Relaxed structures from a DFT study of an O vacancy near the interface of amorphous Al2O3 on monolayer WSe2

They can include metastable forms and reference structures, such as a clean host or a free molecule. Learned potentials proposed many of the starting structures, and made any amorphous part.

A periodic cell (Al64H8O99Se32W16), relaxed in HSE06+D3(BJ):
219
Lattice="13.1978 0 0 0 11.4296 0 0 0 19.3007" pbc="T T T"
Se 0.674 1.001 1.631
Se 3.963 1.016 1.588
Se 7.274 1.021 1.595
Se 10.568 1.019 1.631
Se 2.306 3.859 1.599
Se 5.618 3.86 1.6
Se 8.912 3.879 1.635
Se 0.648 6.723 1.613
Se 3.967 6.707 1.57
Se 7.276 6.711 1.588
Se 10.56 6.745 1.64
Se 2.307 9.587 1.582
Se 5.615 9.587 1.566
Se 8.922 9.589 1.594
Se 12.204 9.596 1.606
Se 12.198 3.894 1.663
W 5.615 0.06 3.235
W 2.326 5.766 3.24
W 5.615 5.772 3.242
W 0.662 8.641 3.247
W 3.97 8.618 3.214
W 7.256 8.627 3.225
W 2.329 0.06 3.25
W 8.906 0.058 3.259
W 12.221 0.058 3.276
W 0.672 2.917 3.279
W 3.961 2.915 3.253
W 7.261 2.915 3.266
W 10.554 2.92 3.291
W 8.909 5.781 3.278
W 12.202 5.788 3.293
W 10.562 8.646 3.273
Se 0.686 1.007 4.915
Se 3.976 1.008 4.903
Se 7.25 1.006 4.908
Se 10.555 0.999 4.926
Se 2.324 3.874 4.92
Se 5.607 3.872 4.908
Se 8.895 3.869 4.934
Se 12.215 3.871 4.941
Se 0.686 6.732 4.886
Se 3.969 6.725 4.882
Se 7.246 6.741 4.903
Se 10.551 6.749 4.937
Se 2.339 9.57 4.871
Se 5.601 9.577 4.871
Se 8.88 9.575 4.89
Se 12.222 9.588 4.92
H 1.318 7.27 7.012
H 1.902 10.549 7.075
H 9.54 6.204 7.41
O 12.385 0.541 7.723
H 7.45 8.382 7.824
O 9.736 10.236 7.791
O 1.422 2.203 7.936
O 9.444 5.404 7.924
O 6.975 9.225 7.871
O 1.296 7.484 7.958
O 1.564 10.378 7.955
Al 10.662 0.36 8.081
O 6.824 6.056 8.149
O 4.205 7.388 8.143
O 9.135 1.102 8.215
O 6.619 0.339 8.27
O 7.098 3.327 8.3
O 12.012 5.988 8.327
O 4.311 1.811 8.384
O 11.698 3.216 8.402
O 12.164 8.953 8.382
Al 8.051 10.818 8.381
Al 13.002 2.138 8.482
O 4.376 4.591 8.491
Al 5.325 8.796 8.551
Al 13.067 10.52 8.631
Al 5.4 3.181 8.683
Al 12.857 7.356 8.745
O 4.252 10.159 8.742
Al 10.913 4.721 8.83
Al 7.932 4.92 8.806
Al 5.326 6.182 8.927
Al 5.082 0.299 9.001
Al 2.681 7.172 9.012
Al 2.641 1.876 9.054
Al 8.32 2.319 9.094
Al 10.599 9.422 9.087
O 9.337 3.7 9.533
Al 2.49 10.13 9.543
O 11.364 11.003 9.68
O 2.205 5.679 9.812
O 5.894 7.869 9.896
O 9.761 8.196 9.904
O 2.748 0.39 10.05
Al 3.533 4.487 10.114
O 0.731 10.065 10.116
O 8.375 10.458 10.121
O 13.184 1.654 10.25
O 2.801 8.424 10.271
O 2.486 3.04 10.43
O 5.346 3.262 10.496
O 0.108 7.383 10.484
O 7.794 1.704 10.619
O 7.584 4.969 10.647
O 10.627 5.516 10.641
O 4.787 5.746 10.628
O 5.167 0.582 10.724
Al 0.845 5.782 11.074
Al 8.533 8.96 11.146
Al 11.952 0.663 11.161
Al 9.242 4.436 11.241
Al 10.658 7.242 11.305
Al 13.168 9.149 11.419
Al 8.582 0.256 11.454
Al 6.206 1.79 11.484
Al 5.988 4.692 11.534
Al 1.048 2.459 11.564
Al 5.721 7.747 11.588
Al 3.612 0.525 11.67
O 10.254 0.916 11.67
O 11.44 8.833 11.722
O 9.033 7.443 11.977
Al 2.719 7.9 12.013
O 6.885 8.973 12.042
O 10.478 3.483 12.135
Al 11.789 4.743 12.129
O 12.614 10.787 12.291
O 2.074 6.22 12.363
O 3.63 10.366 12.387
O 7.09 0.438 12.544
O 1.827 1.002 12.523
O 9.091 10.082 12.497
O 12.573 1.812 12.649
O 6.586 3.254 12.62
O 6.413 6.343 12.596
O 1.268 8.757 12.595
O 11.576 6.471 12.698
O 4.339 7.703 12.682
O 4.272 1.862 12.796
O 1.779 3.455 12.999
O 4.499 4.713 13.018
O 8.718 5.079 13.096
Al 8.07 6.71 13.15
Al 10.84 9.996 13.086
Al 10.601 1.941 13.203
Al 0.275 0.471 13.518
Al 7.335 9.642 13.64
Al 2.669 5.041 13.672
O 8.739 2.209 13.76
Al 7.912 3.746 13.843
O 12.224 4.285 13.801
Al 5.029 6.373 13.814
Al 2.749 1.891 13.895
Al 5.18 3.15 13.874
O 10.835 0.079 14.06
Al 7.528 0.999 14.126
Al 3.937 10.298 14.062
Al 0.478 3.53 14.321
Al 11.793 7.081 14.307
O 7.864 8.001 14.343
Al 1.186 8.979 14.316
O 10.978 8.702 14.398
O 5.581 9.927 14.611
O 0.501 10.546 14.732
O 3.33 0.4 14.85
O 0.962 1.857 14.833
O 6.538 4.311 14.816
O 3.562 6.146 14.805
O 7.93 10.87 14.786
O 6.152 1.804 14.901
O 3.647 3.171 14.92
O 2.876 9.068 14.87
O 10.994 2.329 14.958
O 1.409 4.9 14.96
O 0.206 7.651 14.958
Al 11.221 4.071 15.296
O 11.124 5.947 15.496
O 5.845 6.893 15.454
Al 10.659 0.667 15.728
O 9.441 4.189 15.922
Al 7.575 7.63 16.089
Al 10.575 8.958 16.137
O 12.818 3.615 16.202
Al 4.376 6.41 16.325
O 8.971 1.215 16.386
Al 5.774 10.152 16.378
O 12.27 0.547 16.537
Al 6.616 4.717 16.515
O 9.42 7.707 16.518
O 9.937 10.492 16.549
Al 8.248 10.925 16.532
Al 3.23 0.497 16.613
Al 0.902 4.823 16.644
Al 0.211 10.59 16.555
Al 6.094 1.77 16.672
Al 0.318 1.881 16.651
Al 3.623 3.459 16.676
Al 9.67 5.931 16.673
Al 3.037 8.958 16.67
Al 0.198 7.816 16.775
O 7.184 9.216 16.806
O 7.781 5.974 16.863
O 12.163 9.08 16.906
Al 8.973 2.837 16.993
O 4.838 4.774 16.963
O 1.352 9.182 17.023
O 4.087 10.375 16.973
O 6.607 0.158 17.061
O 1.529 0.514 17.072
O 4.342 1.86 17.124
O 7.156 3.118 17.213
O 2.019 3.61 17.282
O 3.732 7.58 17.342
O 0.424 6.266 17.435
O 10.212 2.871 18.224
O 10.47 5.494 18.177
H 11.38 5.795 18.237
H 11.794 2.388 18.33
O 12.789 2.216 18.381
H 10.389 3.826 18.399
H 13.164 2.926 18.913

A periodic cell (Al64H8O100Se32W16), relaxed in r2SCAN+rVV10:
220
Lattice="13.1978 0 0 0 11.4296 0 0 0 19.3007" pbc="T T T"
Se 0.505 0.766 1.598
Se 3.796 0.776 1.567
Se 7.105 0.788 1.589
Se 10.399 0.793 1.639
Se 2.134 3.626 1.58
Se 5.455 3.624 1.588
Se 8.743 3.649 1.631
Se 0.473 6.482 1.587
Se 3.793 6.468 1.551
Se 7.106 6.475 1.577
Se 10.388 6.511 1.638
Se 2.136 9.341 1.563
Se 5.446 9.347 1.553
Se 12.038 9.347 1.584
Se 8.751 9.351 1.581
Se 12.023 3.671 1.658
W 3.792 2.677 3.246
W 2.144 5.535 3.237
W 5.441 5.537 3.241
W 0.493 8.386 3.244
W 3.796 8.374 3.211
W 7.086 8.387 3.228
W 2.159 11.249 3.241
W 5.443 11.252 3.236
W 0.499 2.681 3.27
W 7.096 2.683 3.279
W 10.387 2.715 3.303
W 8.738 5.55 3.291
W 12.043 5.563 3.302
W 10.394 8.41 3.275
W 8.721 11.238 3.267
W 12.079 11.235 3.264
Se 0.53 0.772 4.912
Se 3.8 0.774 4.913
Se 7.071 0.766 4.929
Se 10.408 0.757 4.897
Se 2.154 3.64 4.923
Se 5.427 3.639 4.923
Se 0.518 6.492 4.931
Se 3.789 6.485 4.898
Se 7.069 6.503 4.925
Se 2.166 9.333 4.882
Se 5.423 9.334 4.882
Se 8.713 9.323 4.909
Se 12.062 9.339 4.933
Se 12.061 3.649 4.964
Se 8.725 3.65 4.97
Se 10.389 6.516 4.959
H 1.451 8.598 7.157
H 1.614 0.211 7.42
Al 10.539 0.418 7.402
O 12.24 0.679 7.715
H 9.512 6.51 7.724
H 7.469 8.688 7.654
O 9.761 10.256 7.726
O 6.969 9.511 7.792
O 9.064 1.109 7.913
O 1.396 2.127 7.921
O 1.393 7.957 7.883
O 1.475 10.775 7.855
O 9.508 5.591 8.003
O 12.14 6.244 8.087
O 4.306 7.583 8.061
O 6.922 3.442 8.199
O 6.901 6.12 8.239
O 11.842 3.503 8.335
O 12.193 9.137 8.307
O 4.294 2.018 8.417
Al 8.104 10.922 8.354
O 6.759 0.679 8.5
Al 12.942 2.241 8.464
Al 5.343 9.008 8.518
Al 12.952 7.585 8.637
O 4.306 10.425 8.575
O 4.302 4.843 8.703
Al 11.099 5.01 8.748
Al 12.996 10.714 8.715
Al 8.003 2.171 8.784
Al 5.291 3.428 8.806
Al 8.003 4.903 8.79
Al 5.379 6.35 8.937
Al 2.76 7.486 8.891
Al 5.094 0.532 9.022
Al 2.63 2.118 9.096
Al 10.648 9.59 9.107
O 9.23 3.51 9.165
Al 2.481 10.403 9.37
O 2.158 6.023 9.586
O 5.966 8.074 9.835
O 11.511 10.989 9.824
O 9.828 8.299 9.876
O 2.789 0.58 10.054
O 2.999 8.765 10.143
O 0.817 10.123 10.076
O 8.433 10.543 10.087
O 13.162 1.762 10.224
O 2.427 3.325 10.391
Al 3.372 4.942 10.409
O 0.117 7.485 10.423
O 10.845 5.553 10.486
O 7.964 1.925 10.646
O 5.457 3.308 10.584
O 7.716 4.811 10.69
O 4.983 5.962 10.711
O 5.204 0.638 10.759
Al 8.985 3.538 10.899
Al 0.954 5.975 10.955
Al 8.568 8.968 11.12
Al 12.005 0.691 11.18
O 0.01 4.485 11.248
Al 10.7 7.23 11.231
Al 0.875 2.882 11.436
Al 0.022 9.204 11.389
Al 8.664 0.27 11.465
Al 6.24 1.871 11.537
Al 5.825 7.655 11.513
Al 6.101 4.718 11.6
Al 3.611 0.622 11.696
O 10.298 0.942 11.705
O 11.51 8.815 11.764
O 9.068 7.421 11.923
Al 3.116 8.755 11.93
O 2.382 5.705 12.001
O 6.927 8.975 12.028
O 10.291 3.451 12.071
Al 11.563 4.739 12.052
O 12.704 10.801 12.296
O 3.738 10.364 12.405
O 7.17 0.518 12.507
O 1.422 8.736 12.511
O 9.134 10.093 12.469
O 1.97 0.854 12.617
O 6.538 6.349 12.637
O 11.627 6.447 12.648
O 4.411 7.772 12.611
O 12.604 1.832 12.657
O 6.733 3.294 12.702
O 4.362 1.887 12.822
O 1.795 3.336 13.006
O 4.64 4.712 13.024
Al 10.879 9.96 13.098
Al 8.198 6.754 13.227
Al 10.635 1.903 13.272
Al 0.393 0.473 13.488
Al 2.749 4.924 13.629
Al 7.383 9.645 13.641
O 12.108 4.206 13.726
O 8.866 5.285 13.743
Al 5.058 6.435 13.773
Al 2.764 1.908 13.899
O 8.792 2.236 13.864
Al 5.279 3.173 13.942
Al 8.029 3.83 14.005
O 10.846 0.046 14.077
Al 7.561 1.028 14.136
Al 4.006 10.38 14.152
Al 0.417 3.494 14.254
Al 11.807 7.031 14.275
Al 1.246 8.947 14.257
O 7.927 8.083 14.369
O 10.985 8.65 14.395
O 5.632 9.953 14.64
O 3.575 6.14 14.749
O 0.556 10.512 14.715
O 0.97 1.836 14.842
O 1.371 4.903 14.835
O 2.937 9.097 14.84
O 7.972 10.897 14.785
O 3.403 0.452 14.901
O 6.162 1.747 14.944
O 3.666 3.229 14.906
O 6.549 4.218 14.948
O 0.25 7.632 14.89
O 11.039 2.281 15.013
Al 11.219 4.049 15.312
O 5.87 6.929 15.409
O 11.193 5.922 15.523
Al 10.692 0.618 15.766
O 9.504 4.12 16.073
Al 7.607 7.607 16.089
Al 10.6 8.903 16.134
O 12.841 3.611 16.163
Al 4.412 6.403 16.279
Al 5.812 10.127 16.426
O 9.031 1.176 16.496
Al 0.93 4.826 16.55
O 9.446 7.662 16.536
O 9.967 10.438 16.546
Al 0.251 10.558 16.538
Al 8.283 10.897 16.548
O 12.303 0.507 16.571
Al 0.338 1.862 16.627
Al 6.654 4.666 16.626
Al 3.267 0.509 16.665
Al 6.135 1.745 16.718
Al 3.661 3.477 16.68
Al 9.702 5.891 16.685
Al 0.236 7.79 16.721
Al 3.074 8.95 16.657
O 7.226 9.194 16.83
O 7.788 5.958 16.913
O 12.199 9.043 16.878
O 4.862 4.792 16.995
O 1.39 9.154 17.001
O 4.115 10.37 16.991
O 6.64 0.13 17.108
O 1.562 0.499 17.081
Al 9.03 2.782 17.137
O 4.374 1.881 17.154
O 2.044 3.635 17.235
O 7.197 3.07 17.331
O 3.785 7.573 17.317
O 0.489 6.253 17.393
O 10.545 5.48 18.191
H 11.453 5.803 18.229
O 12.895 2.247 18.372
H 11.888 2.412 18.372
O 10.296 2.839 18.354
H 10.48 3.809 18.468
H 0.113 2.998 18.818

A periodic cell (Al128H16O199Se64W32, charge +2), relaxed in HSE06+D3(BJ):
439
Lattice="13.1978 11.4296 0 -13.1978 11.4296 0 0 0 19.3007" pbc="T T T"
Se 2.203 3.671 1.621
Se -6.025 6.525 1.617
Se 0.542 6.527 1.619
Se 3.865 6.52 1.585
Se 7.178 6.537 1.609
Se -7.687 9.403 1.597
Se -4.385 9.401 1.611
Se -1.092 9.4 1.608
Se 2.21 9.396 1.594
Se 5.521 9.406 1.591
Se 8.829 9.416 1.625
Se -9.338 12.258 1.617
Se -6.031 12.268 1.619
Se 0.583 12.251 1.629
Se 3.872 12.261 1.607
Se 7.181 12.272 1.634
Se -7.676 15.105 1.624
Se 2.212 15.116 1.616
Se 5.525 15.108 1.63
Se 0.552 17.979 1.635
Se 3.866 17.957 1.597
Se -1.088 20.846 1.636
Se 2.207 20.834 1.61
Se 0.574 0.816 1.661
Se -1.105 3.71 1.702
Se -2.742 6.556 1.668
Se -2.735 12.276 1.666
Se 10.472 12.273 1.667
Se -4.388 15.136 1.65
Se 8.813 15.123 1.674
Se -1.099 15.161 1.674
Se -2.733 18.001 1.667
W -9.335 8.435 3.244
W 3.867 8.428 3.23
W -2.743 2.741 3.332
W 0.572 2.734 3.307
W -4.392 5.6 3.312
W -1.091 5.61 3.321
W 2.216 5.585 3.256
W 5.515 5.592 3.26
W -6.044 8.44 3.253
W 0.561 8.439 3.253
W 7.161 8.447 3.251
W -2.737 8.463 3.286
W -10.969 11.299 3.283
W -7.685 11.308 3.264
W -4.415 11.291 3.28
W -1.051 11.289 3.272
W 2.231 11.301 3.262
W 5.515 11.306 3.262
W 8.812 11.307 3.298
W 12.125 11.304 3.308
W -9.336 14.162 3.276
W -6.029 14.164 3.292
W -2.741 14.206 3.306
W 0.57 14.171 3.283
W 3.86 14.161 3.272
W 7.162 14.166 3.306
W -4.389 17.034 3.299
W -1.086 17.046 3.317
W 2.221 17.019 3.265
W 5.51 17.02 3.271
W -2.731 19.897 3.301
W 0.566 19.887 3.278
Se 0.592 0.825 4.941
Se 2.228 3.699 4.939
Se 0.585 6.544 4.926
Se 3.863 6.537 4.899
Se -6.056 6.557 4.933
Se 7.145 6.56 4.924
Se -7.702 9.391 4.897
Se -4.414 9.378 4.912
Se -1.067 9.394 4.92
Se 2.234 9.377 4.882
Se 5.494 9.386 4.889
Se 8.789 9.389 4.922
Se 7.149 12.25 4.939
Se -9.322 12.259 4.93
Se -6.053 12.254 4.934
Se -2.726 12.251 4.882
Se 0.592 12.261 4.907
Se 3.871 12.255 4.921
Se -7.691 15.125 4.928
Se 2.221 15.122 4.932
Se 5.496 15.121 4.935
Se 0.589 17.982 4.931
Se 3.863 17.972 4.914
Se 2.238 20.813 4.914
Se -1.076 3.697 4.975
Se -2.743 6.572 4.963
Se 10.468 12.246 4.96
Se -4.401 15.135 4.961
Se -1.068 15.132 4.956
Se 8.798 15.127 4.976
Se -2.742 17.999 4.957
Se -1.071 20.832 4.953
H 1.471 19.019 7.047
H 1.388 8.5 7.054
H 1.683 11.575 7.151
H -11.378 11.198 7.261
Al -2.664 11.988 7.343
H -3.726 17.846 7.512
H 7.481 8.669 7.589
H -5.727 8.63 7.689
O -3.408 10.39 7.707
O 1.534 10.813 7.725
H -3.55 6.397 7.774
O -6.192 9.468 7.815
O 6.99 9.476 7.792
O 9.793 10.183 7.84
O -0.985 12.125 7.817
O 12.38 12.099 7.785
O 1.349 7.955 7.853
O 1.349 13.697 7.915
O 1.446 2.195 7.971
O 4.276 7.604 7.997
O -11.63 10.611 7.978
Al 10.678 11.763 8.048
O -4.06 12.68 8.022
O -3.803 17.018 7.981
O 1.397 19.042 8.009
O 9.131 12.46 8.074
O 4.311 19.03 8.135
O -3.594 5.519 8.151
O -6.208 6.086 8.222
O 6.73 6.073 8.165
O -1.034 6.192 8.214
O -1.016 9.172 8.153
O 6.977 14.829 8.152
O 4.297 13.468 8.339
O -6.162 14.877 8.295
O -1.492 14.876 8.308
Al 8.126 10.867 8.371
Al -5.071 10.965 8.367
O -6.464 11.976 8.36
O 6.778 12.08 8.44
O -8.818 13.426 8.385
O -1.228 17.62 8.374
Al 5.357 8.995 8.473
O 4.349 10.45 8.497
Al -0.278 13.731 8.504
O 4.4 16.313 8.525
O -0.949 20.493 8.458
Al -0.159 2.223 8.571
O -1.297 3.448 8.642
Al -0.306 7.62 8.605
Al -7.83 9.031 8.551
Al -0.128 10.7 8.572
Al 5.339 14.865 8.638
O 4.185 4.797 8.723
O -8.92 10.404 8.736
Al -0.116 22.089 8.713
Al -5.145 4.853 8.806
Al 2.761 7.62 8.832
Al 7.993 13.54 8.789
Al -7.859 14.878 8.783
Al -2.309 16.316 8.818
Al -5.298 16.432 8.826
Al -0.25 18.894 8.767
Al 5.252 6.33 8.926
Al 5.481 17.825 8.906
Al -2.031 4.974 8.956
Al -2.522 9.661 9.034
Al -8.032 11.934 8.992
Al 5.116 11.988 8.951
Al -10.447 13.577 9.024
Al 2.616 13.567 9.027
Al -4.92 13.813 8.986
Al 2.817 18.813 9.051
Al 10.663 9.438 9.168
Al 2.55 10.464 9.239
O 9.201 14.852 9.244
Al -10.692 10.361 9.544
O -3.893 15.203 9.479
O 11.365 11.075 9.715
O 2.116 6.36 9.803
O 5.895 8.033 9.808
O -7.165 8.065 9.821
O -3.136 8.347 9.928
O 0.92 10.073 9.88
O 2.408 17.35 9.928
O -3.464 19.657 9.917
O -1.445 10.781 9.979
O 2.771 12.042 9.967
O 3.089 8.88 10.078
O -4.619 10.499 10.068
O 8.331 10.509 10.13
O -10.445 12.088 10.169
Al 3.709 16.118 10.215
O 0.779 21.632 10.175
O -0.011 13.313 10.254
O 2.911 20.105 10.277
O 0.015 1.662 10.354
O 2.459 3.297 10.363
Al 3.179 5.001 10.424
O 2.526 14.713 10.397
O -0.182 7.695 10.452
O -7.68 14.696 10.529
O 5.272 14.893 10.487
O 0.21 18.916 10.508
O -5.239 13.163 10.571
O 7.814 13.303 10.648
O -5.506 4.786 10.668
O -2.273 5.544 10.697
O 4.844 5.945 10.703
O -7.934 12.039 10.739
O 5.15 12.141 10.692
O -5.601 16.484 10.675
O -2.551 16.964 10.665
O 5.055 17.409 10.668
Al 8.81 14.839 10.945
Al -4.522 8.97 11.116
Al 8.508 8.958 11.137
Al -0.264 9.587 11.124
Al 11.915 12.149 11.234
Al -1.101 12.227 11.216
Al -3.959 15.868 11.215
Al 1.096 17.494 11.152
Al 1.193 6.878 11.309
Al -2.257 7.355 11.271
O 0.151 15.992 11.323
Al -2.542 18.692 11.311
Al 1.401 2.182 11.406
Al -4.489 11.724 11.434
Al -6.814 13.269 11.408
Al -0.004 20.654 11.438
Al 5.755 7.621 11.478
Al -7.343 7.654 11.498
Al 8.543 11.678 11.482
Al 1.016 14.318 11.503
Al 3.561 12.197 11.606
Al 6.115 13.319 11.604
Al -7.202 16.123 11.559
Al 6.125 16.188 11.599
Al -9.425 11.904 11.707
O 10.2 12.321 11.724
O -2.826 12.358 11.679
O -1.752 20.294 11.672
Al 3.177 8.902 11.85
O -3.971 7.461 11.918
O -6.185 8.913 11.998
O 6.872 8.924 12.014
O -1.652 8.991 12.048
O -4.147 18.891 12.011
O -3.101 3.354 12.108
O 2.166 5.633 12.061
O -0.111 11.011 12.14
O -2.721 14.933 12.141
Al 2.945 19.789 12.091
Al -1.445 16.192 12.166
O -0.658 22.243 12.334
O 1.497 8.441 12.351
O -9.538 10.262 12.403
O 3.584 10.521 12.38
Al -2.367 4.937 12.45
O -4.117 10.106 12.513
O 9.043 10.081 12.507
O -6.018 11.899 12.487
O 7.073 11.944 12.535
O 1.974 12.678 12.477
O 2.193 17.893 12.476
O -6.573 6.337 12.641
O 6.397 6.332 12.625
O 4.342 7.814 12.553
O -11.424 12.241 12.586
O -6.56 14.654 12.638
O 6.683 14.748 12.623
O 1.298 20.328 12.615
O -8.669 7.78 12.674
O -0.59 13.344 12.702
O -1.53 17.936 12.664
O -0.767 1.813 12.831
O -1.547 6.538 12.769
O -9.012 13.245 12.816
O 4.427 13.395 12.758
O 1.696 3.229 12.857
O 4.527 4.666 12.954
O 4.628 16.259 13.025
Al 10.815 9.997 13.097
O 1.898 15.061 13.053
O -4.47 16.525 13.118
Al -4.924 6.799 13.159
Al -2.545 13.396 13.214
Al -5.144 18.142 13.154
Al -2.517 9.923 13.298
Al 10.534 13.278 13.333
O -4.07 5.291 13.478
Al 0.475 12.051 13.464
Al 0.21 0.437 13.591
Al 2.626 4.798 13.624
Al -5.802 9.647 13.596
Al 7.348 9.629 13.617
O -1.307 4.21 13.722
Al 4.909 6.403 13.719
Al 2.731 16.657 13.721
O -4.416 13.642 13.764
Al -8.01 14.541 13.834
O -0.942 15.769 13.827
Al 5.163 17.907 13.822
Al 0.206 3.324 13.93
Al -10.543 13.254 13.904
Al 2.863 13.537 13.862
O 8.729 13.655 13.9
Al 5.363 14.733 13.934
Al -5.247 15.183 13.882
Al 1.216 8.962 14.1
Al -9.246 10.303 14.128
Al 3.957 10.469 14.112
O -2.335 11.488 14.07
O 10.757 11.479 14.126
Al -5.645 12.439 14.099
Al 7.486 12.473 14.149
Al 8.316 15.341 14.232
O 7.841 8.011 14.339
Al -1.392 18.5 14.305
Al 1.168 20.406 14.345
Al -1.437 7.122 14.386
O -5.224 8.064 14.362
Al 0.552 15.082 14.358
O -2.227 20.114 14.384
O -2.334 8.668 14.566
O -7.597 9.951 14.613
O 5.577 9.987 14.553
O 0.603 10.565 14.597
O 1.159 4.729 14.676
O 3.423 6.077 14.697
O 2.894 9.143 14.714
O 0.88 1.836 14.82
O 3.558 3.215 14.813
O 0.219 7.72 14.847
O -5.243 10.881 14.768
O 7.893 10.892 14.781
O 3.371 11.986 14.81
O 1.049 13.386 14.811
O -6.675 15.684 14.816
O 3.691 17.673 14.828
O 0.453 21.95 14.782
O -10.322 9.063 14.871
O -9.894 11.817 14.865
O -7.07 13.192 14.863
O 3.781 14.719 14.933
O 6.7 15.781 14.873
O 6.144 13.278 14.951
O -2.172 13.773 14.976
O 1.472 16.451 15.019
O 0.202 19.074 14.974
O -2.251 2.281 15.073
O 5.74 6.882 15.338
Al -1.954 15.515 15.313
Al -1.997 4.03 15.392
O -7.254 6.976 15.48
O -2.092 17.382 15.49
O -2.079 5.936 15.563
Al -2.524 12.112 15.729
Al 10.648 12.053 15.825
O -3.851 4.124 15.894
O -3.782 15.617 15.888
Al 7.537 7.626 16.063
Al -5.574 7.669 16.107
Al -2.633 20.355 16.134
Al 4.289 6.383 16.212
O -0.318 15.083 16.201
O -0.509 3.613 16.293
Al -2.612 8.982 16.3
Al 5.776 10.174 16.333
O -4.235 12.663 16.349
Al 0.827 4.772 16.411
Al -7.406 10.16 16.385
Al 0.277 10.604 16.444
Al 4.483 17.902 16.354
Al 3.06 8.991 16.535
Al -4.946 10.949 16.525
Al 8.231 10.903 16.537
O -0.88 11.969 16.457
O 8.96 12.595 16.493
Al -6.639 16.134 16.493
O -3.815 19.123 16.499
Al 3.571 3.446 16.592
O 9.913 10.445 16.565
O -3.246 10.537 16.614
Al -9.977 11.919 16.631
Al 3.245 12.008 16.586
O 12.27 11.979 16.603
Al -7.113 13.205 16.638
Al 0.324 13.323 16.601
Al 6.682 16.148 16.591
Al -3.573 17.354 16.643
Al 0.206 22.03 16.601
Al 0.333 1.93 16.653
Al -3.516 5.978 16.737
O -3.762 7.741 16.674
Al 0.283 7.845 16.687
Al -10.158 8.956 16.69
Al 6.1 13.206 16.717
Al 3.689 14.963 16.697
Al 0.952 16.303 16.698
O 7.145 9.204 16.776
O -5.978 9.255 16.812
O 4.076 10.421 16.848
O -5.485 17.406 16.811
Al 0.185 19.252 16.797
O 4.762 4.768 16.891
O -5.368 5.992 16.904
O -0.966 9.085 16.9
O 1.403 9.222 16.926
O -1.052 20.5 16.92
O -9.103 10.378 16.963
O 1.549 11.976 17.01
Al -4.243 14.274 16.981
O 4.92 16.261 16.992
O 1.353 20.608 17.034
O 1.929 3.539 17.091
O -6.593 11.607 17.054
O 6.588 11.579 17.07
O -11.668 11.944 17.073
O -8.876 13.31 17.058
O 4.352 13.336 17.148
Al 8.966 14.21 17.081
O 0.55 6.261 17.224
O 3.719 7.606 17.212
O -6.066 14.551 17.204
O 7.168 14.538 17.289
O 2.101 15.129 17.317
O 3.791 19.044 17.371
O 0.41 17.72 17.487
O -2.708 5.431 18.187
H -1.787 5.699 18.234
O -2.982 14.287 18.191
O -2.794 16.902 18.15
O -2.966 2.855 18.255
O -0.387 13.622 18.344
H -1.379 13.807 18.313
H -1.909 17.254 18.267
O -0.304 2.21 18.433
H -1.289 2.371 18.397
H -2.786 3.806 18.438
H -2.815 15.241 18.384
H 0.081 2.954 18.907
H 0.008 14.296 18.905
